Calculated properties

## hcp Au
DFT-PBEsol results
remark: doubtful
mean distance to the nearest neighbour: 2.877 Å
mean distance from the Au site to its 12 nearest neighbours: 2.904 Å

## MgSnO2 (P3m1), on the lattice of MgZnO2
DFT-PBEsol results
mean distance to the nearest neighbour: 1.951 Å
mean distance from the Sn site to its 4 nearest neighbours: 2.119 Å